Calculated properties

Calculations on Mo6Fe3RhN2 [P2_1, no. 4] with DFT (r2SCAN) yield a net magnetization of 0.67 μB/atom.
Calculations on LiNpCu2P2 [P-3m1] with DFT (r2SCAN) yield a volume-normalized absorption cross section of a small nanosphere in water (400–700 nm) of 12 μm²/μm³ and a volume-normalized absorption cross section of a small nanosphere in water (700–1350 nm) of 4.2 μm²/μm³.